DFT (LDA) predicts that tetragonal (P42/nmc) HfO2 with Gd on 12.5% of the cation sites and compensating vacancies on 3.12% of the O sites (clamped to the polar phase's (111) plane at 0% biaxial strain, in its own lowest orientation, one quasi-random Hf28Gd4O62 cell) (remark: not checked against measurements; the tetragonal cell is distorted, and is tetragonal only on average) has a short lattice constant of the pseudocubic cell of 5.075 angstrom, a median of the three pseudocubic lattice parameters of 5.077 angstrom and a longest pseudocubic lattice parameter of 5.084 angstrom. DFT (PBEsol) predicts that vacancy-compensated Y-doped Pca2₁ HfO2, Y on 6.25% of cation sites and vacancies on 1.56% of O sites (epitaxially strained to the (001) plane of the polar phase at +1% biaxial strain, in its own lowest-energy orientation, single Hf30Y2O63 SQS) (remark: not checked against measurements) has a short lattice constant of the pseudocubic cell of 5.010 angstrom, a median of the three pseudocubic lattice parameters of 5.083 angstrom and a longest pseudocubic lattice parameter of 5.293 angstrom. DFT (PBEsol) predicts that O-deficient, Y-doped monoclinic ZrO2 (P21/c), 12.5% of cation sites holding Y and 3.12% of O sites empty for charge neutrality (epitaxially strained to the (001) plane of the polar phase at -2% biaxial strain, in its own lowest-energy orientation, single Zr28Y4O62 SQS) (remark: not checked against measurements) has a short lattice constant of the pseudocubic cell of 4.988 angstrom, a median of the three pseudocubic lattice parameters of 5.163 angstrom and a longest pseudocubic lattice parameter of 5.406 angstrom. DFT (LDA) predicts that vacancy-compensated Gd-doped Pca2₁ HfO2, Gd on 6.25% of cation sites and vacancies on 1.56% of O sites (epitaxially strained to the (111) plane of the polar phase at +1% biaxial strain, in its own lowest-energy orientation, single Hf30Gd2O63 SQS) (remark: not checked against measurements) has a short lattice constant of the pseudocubic cell of 5.017 angstrom, a median of the three pseudocubic lattice parameters of 5.049 angstrom and a longest pseudocubic lattice parameter of 5.216 angstrom. DFT (LDA) predicts that antipolar orthorhombic (Pbca) HfO2 co-doped with 6.25 cat.% Y and 6.25 cat.% V (fully relaxed Hf28Y2V2O64 supercell, one special quasi-random structure) (remark: not checked against measurements) has a short lattice constant of the pseudocubic cell of 4.944 angstrom, a median of the three pseudocubic lattice parameters of 5.001 angstrom and a longest pseudocubic lattice parameter of 5.167 angstrom. DFT (r2SCAN) predicts that La-doped antipolar orthorhombic Pbca HfO2 with 12.5% La on the cation sites and 3.12% charge-compensating O vacancies on the O sites (epitaxially strained to the (111) plane of the polar phase at 0% biaxial strain, in its own lowest-energy orientation, single Hf28La4O62 SQS) (remark: not checked against measurements) has a short lattice constant of the pseudocubic cell of 5.075 angstrom, a median of the three pseudocubic lattice parameters of 5.170 angstrom and a longest pseudocubic lattice parameter of 5.289 angstrom. DFT (LDA) predicts that polar Pca2₁ HfO2 with cation-site fractions of 6.25% Y and 6.25% Ta (epitaxially strained to the (001) plane of the polar phase at -2% biaxial strain, in its own lowest-energy orientation, single Hf28Y2Ta2O64 SQS) (remark: not checked against measurements) has a short lattice constant of the pseudocubic cell of 4.889 angstrom, a median of the three pseudocubic lattice parameters of 5.085 angstrom and a longest pseudocubic lattice parameter of 5.207 angstrom. DFT (r2SCAN) predicts that Mg-doped antipolar orthorhombic Pbca Hf0.5Zr0.5O2 with 6.25% Mg on the cation sites and 3.12% charge-compensating O vacancies on the O sites (epitaxially strained to the (001) plane of the polar phase at +2% biaxial strain, in its own lowest-energy orientation, single Hf15Zr15Mg2O62 SQS) (remark: not checked against measurements) has a short lattice constant of the pseudocubic cell of 4.958 angstrom, a median of the three pseudocubic lattice parameters of 5.157 angstrom and a longest pseudocubic lattice parameter of 5.341 angstrom.